Within PBEsol + transition-state theory with r2SCAN vibrations, cubic ruthenium aluminide (RuAl) [Pm-3m, cubic] (stoichiometric composition) (remark: the same calculation in r2SCAN missed its lab check on diffusion in compounds; uses lower magnetic states in which it wasn't relaxed; a lower path may exist) is found to have a diffusion activation energy Q of Ru for net transport, not tracer diffusion, at 300 °C of 3.81 eV, a log₁₀ of the Ru diffusivity for net mass transport (not the tracer diffusivity) in cm²/s at 100 °C of -52.9, a log₁₀ of the Ru diffusivity for net mass transport (not the tracer diffusivity) in cm²/s at 300 °C of -34.9 and a log₁₀ of the Ru diffusivity for net mass transport (not the tracer diffusivity) in cm²/s at 400 °C of -30.0.

orthorhombic Ru2Si [Pnma, orthorhombic] (0.2 at.% Si-rich) was studied in RPBE + transition-state theory with r2SCAN vibrations (remark: the same calculation in r2SCAN missed its lab check on diffusion in compounds; a lower path may exist), where its Arrhenius activation energy of the b-axis net-transport diffusion coefficient (not the tracer one) of Ru at 300 °C equals 2.13 eV, its log₁₀ of the b-axis Ru diffusivity for net mass transport (not the tracer diffusivity) in cm²/s at 100 °C equals -32.4, its log₁₀ of the b-axis Ru diffusivity for net mass transport (not the tracer diffusivity) in cm²/s at 300 °C equals -22.9 and its log₁₀ of the b-axis Ru diffusivity for net mass transport (not the tracer diffusivity) in cm²/s at 400 °C equals -20.0.